First-principles data

According to HSE06, HfGe2Si3N8 in Cc (remark: doubtful) has a m_h* (harmonic average over directions) of 1.847 m_e.

At the PBEsol level, HfLaNO2 in Pmma, orthorhombic (pressurized to 2.5 GPa) shows a m_h* (harmonic average over directions) of 0.576 m_e.

According to rev-vdW-DF2, In2ZrBr6 in R-3 (remark: doubtful) has a m_h* (harmonic average over directions) of 0.763 m_e.

At the LDA level, CSe2 (carbon diselenide) in P42/mnm, tetragonal (pressurized to 6 GPa) (remark: doubtful) shows a m_h* (harmonic average over directions) of 0.410 m_e.